DFT results

Calculations on an O atom (bonded to 1 In and 2 Ga at 1.85 to 2.15 Å) in reduced-density amorphous InGaZnO₄ (ρ = 5.53 g cm⁻³) (non-defective cell, melt-quench realization 3) with LAK on r2SCAN geometries (remark: such values missed their lab check; a learned potential made the glass) yield an oxygen-17 quadrupolar coupling C_Q of 5.06 MHz.